{"compound": "amorphous In-Zn-O with In:Zn = 1:3", "system": "O atom (bonded to 4 Zn; 2.88 Å from the defect) at interstitial H (charge -1; as H on metal; nearest metals Zn at 1.7 Å, In at 1.9 Å, Zn at 2.2 Å, In at 2.5 Å and Zn at 2.9 Å)", "method": "DFT (r2SCAN)", "remark": "not checked against measurements; a learned potential made the glass; usually not the lowest form at this charge; without the cell's charged background, about 0.2 eV higher per unit of positive charge; with the core hole its sign may differ", "initial-state O 1s core-level binding energy shift relative to the O average in the defect-free film [eV]": -0.28, "initial-state contribution to the O 1s binding energy shift, referenced to the same atom with no defect present [eV]": -0.14}
{"compound": "amorphous indium gallium zinc oxide with an atomic ratio of In:Ga:Zn = 1:4:1", "system": "O atom (bonded to 1 Ga and 2 Zn; 2.73 Å from the defect) at an O vacancy (charge +2; the missing O was bonded to 2 Ga and 1 Zn; nearest metals Ga at 2.3 Å, Zn at 2.4 Å, Ga at 2.6 Å, Ga at 3.5 Å and Ga at 3.6 Å)", "method": "DFT (r2SCAN)", "remark": "not checked against measurements; a learned potential made the glass; without the cell's charged background, about 0.2 eV higher per unit of positive charge; with the core hole its sign may differ", "initial-state O 1s core-level binding energy shift relative to the O average in the defect-free film [eV]": -0.43, "initial-state contribution to the O 1s binding energy shift, referenced to the same atom with no defect present [eV]": 0.41}
{"compound": "amorphous indium gallium zinc oxide with an atomic ratio of In:Ga:Zn = 4:1:1", "system": "O atom (bonded to 3 In and 1 Zn; 3.88 Å from the defect) at interstitial H (charge -1; as a hydroxyl; nearest metals In at 2.6 Å, In at 2.7 Å, In at 2.7 Å, In at 3.0 Å and In at 3.1 Å)", "method": "DFT (r2SCAN)", "remark": "not checked against measurements; a learned potential made the glass; it may ionize in a larger cell; metals trap two of the electrons, and in HSE06 such forms are almost never as stable as charge +1; without the cell's charged background, about 0.2 eV higher per unit of positive charge; with the core hole its sign may differ", "initial-state O 1s core-level binding energy shift relative to the O average in the defect-free film [eV]": 0.12, "initial-state contribution to the O 1s binding energy shift, referenced to the same atom with no defect present [eV]": -0.31}
{"compound": "amorphous In-Ga-Zn oxide (In:Ga:Zn = 1:3:6)", "system": "O atom (bonded to 2 Ga and 1 Zn; 3.65 Å from the defect) at interstitial H (charge -1; as a hydroxyl; nearest metals Ga at 2.5 Å, Zn at 2.7 Å, Ga at 2.8 Å, Zn at 2.9 Å and In at 2.9 Å)", "method": "DFT (r2SCAN)", "remark": "not checked against measurements; a learned potential made the glass; metals trap two of the electrons, and in HSE06 such forms are almost never as stable as charge +1; includes a lasting rearrangement of the glass; without the cell's charged background, about 0.2 eV higher per unit of positive charge; with the core hole its sign may differ", "initial-state O 1s core-level binding energy shift relative to the O average in the defect-free film [eV]": -0.09, "initial-state contribution to the O 1s binding energy shift, referenced to the same atom with no defect present [eV]": 0.08}
{"compound": "amorphous-phase Ga2O3", "system": "O atom (bonded to 3 Ga; 3.56 Å from the defect) at an O vacancy holding two H (charge +2; as one H on metal and a hydroxyl; the missing O was bonded to 3 Ga; nearest metals Ga at 1.7 Å, Ga at 2.1 Å, Ga at 2.9 Å, Ga at 3.3 Å and Ga at 3.4 Å)", "method": "DFT (r2SCAN)", "remark": "not checked against measurements; a learned potential made the glass; without the cell's charged background, about 0.2 eV higher per unit of positive charge; with the core hole its sign may differ", "initial-state O 1s core-level binding energy shift relative to the O average in the defect-free film [eV]": -0.47, "initial-state contribution to the O 1s binding energy shift, referenced to the same atom with no defect present [eV]": 0.26}
{"compound": "amorphous In-Ga-O with In:Ga = 2:1", "system": "O atom (bonded to 3 In; 3.96 Å from the defect) at an O vacancy (charge 0; the missing O was bonded to 1 In and 2 Ga; nearest metals Ga at 1.7 Å, Ga at 2.0 Å, In at 2.4 Å, In at 2.9 Å and Ga at 3.7 Å)", "method": "DFT (r2SCAN)", "remark": "not checked against measurements; a learned potential made the glass; it may ionize in a larger cell; with the core hole its sign may differ", "initial-state O 1s core-level binding energy shift relative to the O average in the defect-free film [eV]": 0.17, "initial-state contribution to the O 1s binding energy shift, referenced to the same atom with no defect present [eV]": -0.01}
{"compound": "amorphous In-Ga-O with In:Ga = 1:2", "system": "O atom (bonded to 3 In; to 3 In and 1 Ga without the defect; 2.15 Å from the defect) at an O vacancy holding one H (charge +1; as H on metal; the missing O was bonded to 3 In and 1 Ga; nearest metals Ga at 1.9 Å, In at 2.1 Å, In at 2.3 Å, In at 2.7 Å and In at 3.6 Å)", "method": "DFT (r2SCAN)", "remark": "not checked against measurements; a learned potential made the glass; without the cell's charged background, about 0.2 eV higher per unit of positive charge; with the core hole its sign may differ", "initial-state O 1s core-level binding energy shift relative to the O average in the defect-free film [eV]": -0.21, "initial-state contribution to the O 1s binding energy shift, referenced to the same atom with no defect present [eV]": 0.07}
{"compound": "amorphous indium gallium zinc oxide with an atomic ratio of In:Ga:Zn = 3:2:1", "system": "O atom (bonded to 2 In and 1 Ga; 3.00 Å from the defect) at interstitial H (charge -1; as a hydroxyl; nearest metals In at 2.6 Å, Zn at 2.6 Å, In at 2.7 Å, Ga at 2.8 Å and Ga at 3.0 Å)", "method": "DFT (r2SCAN)", "remark": "not checked against measurements; a learned potential made the glass; it may ionize in a larger cell; metals trap two of the electrons, and in HSE06 such forms are almost never as stable as charge +1; without the cell's charged background, about 0.2 eV higher per unit of positive charge; with the core hole its sign may differ", "initial-state O 1s core-level binding energy shift relative to the O average in the defect-free film [eV]": -0.41, "initial-state contribution to the O 1s binding energy shift, referenced to the same atom with no defect present [eV]": 0.06}
{"compound": "amorphous indium gallium zinc oxide with an atomic ratio of In:Ga:Zn = 2:3:1", "system": "O atom (bonded to 1 In and 2 Ga; 3.61 Å from the defect) at interstitial H (charge -1; as a hydroxyl; nearest metals Ga at 2.5 Å, In at 2.6 Å, In at 2.7 Å, In at 3.0 Å and In at 3.2 Å)", "method": "DFT (r2SCAN)", "remark": "not checked against measurements; a learned potential made the glass; it may ionize in a larger cell; metals trap two of the electrons, and in HSE06 such forms are almost never as stable as charge +1; without the cell's charged background, about 0.2 eV higher per unit of positive charge; with the core hole its sign may differ", "initial-state O 1s core-level binding energy shift relative to the O average in the defect-free film [eV]": -0.15, "initial-state contribution to the O 1s binding energy shift, referenced to the same atom with no defect present [eV]": -0.01}
{"compound": "amorphous In-Ga-Zn oxide (In:Ga:Zn = 2:1:3)", "system": "O atom (bonded to 2 Ga and 1 Zn; 3.08 Å from the defect) at interstitial H (charge -1; as a hydroxyl; nearest metals Zn at 2.3 Å, Zn at 2.4 Å, Ga at 2.7 Å, Zn at 2.9 Å and Ga at 3.0 Å)", "method": "DFT (r2SCAN)", "remark": "not checked against measurements; a learned potential made the glass; it may ionize in a larger cell; metals trap two of the electrons, and in HSE06 such forms are almost never as stable as charge +1; without the cell's charged background, about 0.2 eV higher per unit of positive charge; with the core hole its sign may differ", "initial-state O 1s core-level binding energy shift relative to the O average in the defect-free film [eV]": 0.40, "initial-state contribution to the O 1s binding energy shift, referenced to the same atom with no defect present [eV]": 0.06}
{"compound": "amorphous indium gallium zinc oxide with an atomic ratio of In:Ga:Zn = 1:2:1", "system": "O atom (bonded to 1 Ga and 2 Zn; 3.24 Å from the defect) at an O vacancy (charge 0; the missing O was bonded to 1 In and 2 Ga; nearest metals Ga at 1.6 Å, Ga at 1.6 Å, In at 2.9 Å, Ga at 3.1 Å and Zn at 3.1 Å)", "method": "DFT (r2SCAN)", "remark": "not checked against measurements; a learned potential made the glass; with the core hole its sign may differ", "initial-state O 1s core-level binding energy shift relative to the O average in the defect-free film [eV]": -0.41, "initial-state contribution to the O 1s binding energy shift, referenced to the same atom with no defect present [eV]": -0.17}
{"compound": "amorphous Ga-Zn-O with Ga:Zn = 2:1", "system": "O atom (bonded to 3 Ga; 2.99 Å from the defect) at an O vacancy (charge 0; the missing O was bonded to 2 Ga and 1 Zn; nearest metals Zn at 1.3 Å, Ga at 1.6 Å, Ga at 2.8 Å, Ga at 3.2 Å and Ga at 3.5 Å)", "method": "DFT (r2SCAN)", "remark": "not checked against measurements; a learned potential made the glass; includes a lasting rearrangement of the glass; with the core hole its sign may differ", "initial-state O 1s core-level binding energy shift relative to the O average in the defect-free film [eV]": -0.01, "initial-state contribution to the O 1s binding energy shift, referenced to the same atom with no defect present [eV]": -0.34}
{"compound": "amorphous In-Ga-Zn oxide (In:Ga:Zn = 2:1:1)", "system": "O atom (bonded to 3 In and 1 Ga; to 2 In and 1 Ga without the defect; 3.04 Å from the defect) at an O vacancy with one H 3.4 Å away (charge -1; as H on metal; the missing O was bonded to 3 In and 1 Zn; the metals nearest to the vacant site are Ga at 1.6 Å, In at 1.7 Å, In at 2.4 Å, Zn at 3.0 Å and In at 3.6 Å)", "method": "DFT (r2SCAN)", "remark": "not checked against measurements; a learned potential made the glass; metals trap two of the electrons, and in HSE06 such forms are almost never as stable as charge +1; without the cell's charged background, about 0.2 eV higher per unit of positive charge; with the core hole its sign may differ", "initial-state O 1s core-level binding energy shift relative to the O average in the defect-free film [eV]": 0.46, "initial-state contribution to the O 1s binding energy shift, referenced to the same atom with no defect present [eV]": 0.03}
{"compound": "amorphous In-Ga-Zn oxide (In:Ga:Zn = 1:1:4)", "system": "O atom (bonded to 1 Ga and 2 Zn; 3.63 Å from the defect) at an O vacancy holding one H (charge -1; as H on metal; the missing O was bonded to 1 Ga and 2 Zn; nearest metals Zn at 1.4 Å, Ga at 1.8 Å, Zn at 2.0 Å, Zn at 3.4 Å and In at 3.6 Å)", "method": "DFT (r2SCAN)", "remark": "not checked against measurements; a learned potential made the glass; it may ionize in a larger cell; metals trap two of the electrons, and in HSE06 such forms are almost never as stable as charge +1; without the cell's charged background, about 0.2 eV higher per unit of positive charge; with the core hole its sign may differ", "initial-state O 1s core-level binding energy shift relative to the O average in the defect-free film [eV]": -0.33, "initial-state contribution to the O 1s binding energy shift, referenced to the same atom with no defect present [eV]": 0.05}
{"compound": "amorphous Ga-Zn-O with Ga:Zn = 1:5", "system": "O atom (bonded to 4 Zn; 3.14 Å from the defect) at interstitial H (charge +1; as a hydroxyl; nearest metals Zn at 2.3 Å, Zn at 2.4 Å, Zn at 2.4 Å, Ga at 2.6 Å and Zn at 3.1 Å)", "method": "DFT (r2SCAN)", "remark": "not checked against measurements; a learned potential made the glass; includes a lasting rearrangement of the glass; without the cell's charged background, about 0.2 eV higher per unit of positive charge; with the core hole its sign may differ", "initial-state O 1s core-level binding energy shift relative to the O average in the defect-free film [eV]": -0.23, "initial-state contribution to the O 1s binding energy shift, referenced to the same atom with no defect present [eV]": 0.18}
{"compound": "amorphous In-Ga-O with In:Ga = 1:5", "system": "O atom (bonded to 1 In and 2 Ga; 3.45 Å from the defect) at an O vacancy holding one H (charge +1; as H on metal; the missing O was bonded to 1 In and 2 Ga; nearest metals Ga at 1.7 Å, Ga at 1.8 Å, In at 2.6 Å, Ga at 3.3 Å and In at 3.7 Å)", "method": "DFT (r2SCAN)", "remark": "not checked against measurements; a learned potential made the glass; without the cell's charged background, about 0.2 eV higher per unit of positive charge; with the core hole its sign may differ", "initial-state O 1s core-level binding energy shift relative to the O average in the defect-free film [eV]": -0.39, "initial-state contribution to the O 1s binding energy shift, referenced to the same atom with no defect present [eV]": -0.04}
{"compound": "amorphous Ga-Zn oxide (Ga:Zn = 5:1)", "system": "O atom (bonded to 3 Ga; 3.12 Å from the defect) at an O vacancy (charge +2; the missing O was bonded to 3 Ga; nearest metals Ga at 2.2 Å, Ga at 2.3 Å, Ga at 2.4 Å, Ga at 2.9 Å and Ga at 3.3 Å)", "method": "DFT (r2SCAN)", "remark": "not checked against measurements; a learned potential made the glass; without the cell's charged background, about 0.2 eV higher per unit of positive charge; with the core hole its sign may differ", "initial-state O 1s core-level binding energy shift relative to the O average in the defect-free film [eV]": 0.50, "initial-state contribution to the O 1s binding energy shift, referenced to the same atom with no defect present [eV]": 0.40}
{"compound": "amorphous In-Zn-O with In:Zn = 5:1", "system": "O atom (bonded to 4 In; 3.14 Å from the defect) at an O vacancy (charge 0; the missing O was bonded to 2 In and 1 Zn; nearest metals Zn at 1.7 Å, In at 2.1 Å, In at 2.5 Å, Zn at 2.7 Å and In at 3.0 Å)", "method": "DFT (r2SCAN)", "remark": "not checked against measurements; a learned potential made the glass; it may ionize in a larger cell; with the core hole its sign may differ", "initial-state O 1s core-level binding energy shift relative to the O average in the defect-free film [eV]": -0.30, "initial-state contribution to the O 1s binding energy shift, referenced to the same atom with no defect present [eV]": -0.26}
{"compound": "amorphous Ga-Zn oxide (Ga:Zn = 1:1)", "system": "O atom (bonded to 2 Ga and 1 Zn; 3.06 Å from the defect) at an O vacancy holding one H (charge +1; as H on metal; the missing O was bonded to 2 Ga and 1 Zn; nearest metals Ga at 1.8 Å, Zn at 2.1 Å, Ga at 2.8 Å, Zn at 2.9 Å and Ga at 3.2 Å)", "method": "DFT (r2SCAN)", "remark": "not checked against measurements; a learned potential made the glass; without the cell's charged background, about 0.2 eV higher per unit of positive charge; with the core hole its sign may differ", "initial-state O 1s core-level binding energy shift relative to the O average in the defect-free film [eV]": 0.18, "initial-state contribution to the O 1s binding energy shift, referenced to the same atom with no defect present [eV]": 0.17}
{"compound": "a-InGaZnO4 obtained at a quenching rate of 3 K ps⁻¹", "system": "O atom (bonded to 2 In, 1 Ga and 1 Zn; 3.35 Å from the defect) at an O vacancy holding one H (charge -1; as H on metal; the missing O was bonded to 1 In, 1 Ga and 2 Zn; nearest metals Zn at 1.3 Å, Ga at 1.9 Å, Zn at 1.9 Å, In at 2.6 Å and Ga at 3.2 Å)", "method": "DFT (r2SCAN)", "remark": "not checked against measurements; a learned potential made the glass; it may ionize in a larger cell; metals trap two of the electrons, and in HSE06 such forms are almost never as stable as charge +1; without the cell's charged background, about 0.2 eV higher per unit of positive charge; with the core hole its sign may differ", "initial-state O 1s core-level binding energy shift relative to the O average in the defect-free film [eV]": -0.20, "initial-state contribution to the O 1s binding energy shift, referenced to the same atom with no defect present [eV]": -0.24}
{"compound": "amorphous In-Zn-O with In:Zn = 2:1", "system": "O atom (bonded to 2 In and 2 Zn; 2.81 Å from the defect) at interstitial H (charge -1; as H on metal; nearest metals In at 1.8 Å, In at 1.8 Å, In at 3.2 Å, In at 3.5 Å and In at 3.6 Å)", "method": "DFT (r2SCAN)", "remark": "not checked against measurements; a learned potential made the glass; usually not the lowest form at this charge; includes a lasting rearrangement of the glass; without the cell's charged background, about 0.2 eV higher per unit of positive charge; with the core hole its sign may differ", "initial-state O 1s core-level binding energy shift relative to the O average in the defect-free film [eV]": 0.27, "initial-state contribution to the O 1s binding energy shift, referenced to the same atom with no defect present [eV]": -0.08}
{"compound": "amorphous indium gallium zinc oxide with an atomic ratio of In:Ga:Zn = 10:1:1", "system": "O atom (bonded to 4 In; 2.71 Å from the defect) at an O vacancy holding two H (charge 0; as two H on metals; the missing O was bonded to 2 In and 1 Ga; nearest metals In at 1.8 Å, In at 2.1 Å, Ga at 2.9 Å, In at 3.2 Å and In at 3.5 Å)", "method": "DFT (r2SCAN)", "remark": "not checked against measurements; a learned potential made the glass; with the core hole its sign may differ", "initial-state O 1s core-level binding energy shift relative to the O average in the defect-free film [eV]": 0.23, "initial-state contribution to the O 1s binding energy shift, referenced to the same atom with no defect present [eV]": -0.18}
{"compound": "amorphous indium gallium zinc oxide with an atomic ratio of In:Ga:Zn = 1:3:2", "system": "O atom (bonded to 2 Ga and 1 Zn; 3.47 Å from the defect) at interstitial H (charge -1; as a hydroxyl; nearest metals Ga at 2.4 Å, Zn at 2.4 Å, In at 2.7 Å, Ga at 3.0 Å and Ga at 3.0 Å)", "method": "DFT (r2SCAN)", "remark": "not checked against measurements; a learned potential made the glass; metals trap two of the electrons, and in HSE06 such forms are almost never as stable as charge +1; without the cell's charged background, about 0.2 eV higher per unit of positive charge; with the core hole its sign may differ", "initial-state O 1s core-level binding energy shift relative to the O average in the defect-free film [eV]": -0.02, "initial-state contribution to the O 1s binding energy shift, referenced to the same atom with no defect present [eV]": 0.03}
{"compound": "amorphous In-Zn-O with In:Zn = 1:5", "system": "O atom (neighbours Zn at 1.88 Å (which has 3 O), Zn at 2.03 Å (4 O), Zn at 2.03 Å (5 O), In at 2.15 Å (6 O)), undefected host, quenched structure no. 6", "method": "DFT (r2SCAN)", "remark": "not checked against measurements; a learned potential made the glass", "initial-state O 1s core-level binding energy shift relative to the O average in the defect-free film [eV]": -0.09}
{"compound": "amorphous indium gallium zinc oxide with an atomic ratio of In:Ga:Zn = 3:1:1", "system": "O atom (bonded to 2 In and 2 Zn; 2.56 Å from the defect) at interstitial H (charge +1; as a hydroxyl; nearest metals Zn at 2.3 Å, Zn at 2.5 Å, In at 2.6 Å, In at 2.8 Å and In at 2.8 Å)", "method": "DFT (r2SCAN)", "remark": "not checked against measurements; a learned potential made the glass; includes a lasting rearrangement of the glass; without the cell's charged background, about 0.2 eV higher per unit of positive charge; with the core hole its sign may differ", "initial-state O 1s core-level binding energy shift relative to the O average in the defect-free film [eV]": 0.03, "initial-state contribution to the O 1s binding energy shift, referenced to the same atom with no defect present [eV]": -0.21}
{"compound": "amorphous In-Zn-O with In:Zn = 1:2", "system": "O atom (bonded to 3 In; 3.74 Å from the defect) at interstitial H (charge -1; as H on metal; nearest metals Zn at 1.9 Å, In at 1.9 Å, Zn at 1.9 Å, Zn at 3.2 Å and Zn at 3.2 Å)", "method": "DFT (r2SCAN)", "remark": "not checked against measurements; a learned potential made the glass; usually not the lowest form at this charge; includes a lasting rearrangement of the glass; without the cell's charged background, about 0.2 eV higher per unit of positive charge; with the core hole its sign may differ", "initial-state O 1s core-level binding energy shift relative to the O average in the defect-free film [eV]": -0.44, "initial-state contribution to the O 1s binding energy shift, referenced to the same atom with no defect present [eV]": -0.18}
{"compound": "amorphous In-Zn oxide (In:Zn = 1:1)", "system": "O atom (bonded to 3 In and 1 Zn; to 2 In and 1 Zn without the defect; 3.54 Å from the defect) at an O vacancy holding one H (charge -1; as H on metal; the missing O was bonded to 1 In and 3 Zn; nearest metals Zn at 2.2 Å, Zn at 2.2 Å, Zn at 2.2 Å, In at 2.3 Å and Zn at 2.7 Å)", "method": "DFT (r2SCAN)", "remark": "not checked against measurements; a learned potential made the glass; it may ionize in a larger cell; metals trap two of the electrons, and in HSE06 such forms are almost never as stable as charge +1; without the cell's charged background, about 0.2 eV higher per unit of positive charge; with the core hole its sign may differ", "initial-state O 1s core-level binding energy shift relative to the O average in the defect-free film [eV]": 0.31, "initial-state contribution to the O 1s binding energy shift, referenced to the same atom with no defect present [eV]": 0.23}
{"compound": "amorphous indium gallium zinc oxide with an atomic ratio of In:Ga:Zn = 1:1:2", "system": "O atom (bonded to 1 Ga and 3 Zn; 2.51 Å from the defect) at interstitial H (charge -1; as H on metal; nearest metals Ga at 1.6 Å, In at 2.2 Å, Zn at 2.6 Å, Zn at 2.7 Å and Ga at 3.6 Å)", "method": "DFT (r2SCAN)", "remark": "not checked against measurements; a learned potential made the glass; usually not the lowest form at this charge; includes a lasting rearrangement of the glass; without the cell's charged background, about 0.2 eV higher per unit of positive charge; with the core hole its sign may differ", "initial-state O 1s core-level binding energy shift relative to the O average in the defect-free film [eV]": 0.14, "initial-state contribution to the O 1s binding energy shift, referenced to the same atom with no defect present [eV]": -0.43}
{"compound": "amorphous In-Ga-O with In:Ga = 1:1", "system": "O atom (bonded to 1 In and 2 Ga; 3.05 Å from the defect) at interstitial H (charge -1; as a hydroxyl; nearest metals Ga at 2.6 Å, In at 2.7 Å, In at 2.9 Å, In at 2.9 Å and Ga at 2.9 Å)", "method": "DFT (r2SCAN)", "remark": "not checked against measurements; a learned potential made the glass; metals trap two of the electrons, and in HSE06 such forms are almost never as stable as charge +1; without the cell's charged background, about 0.2 eV higher per unit of positive charge; with the core hole its sign may differ", "initial-state O 1s core-level binding energy shift relative to the O average in the defect-free film [eV]": 0.16, "initial-state contribution to the O 1s binding energy shift, referenced to the same atom with no defect present [eV]": -0.13}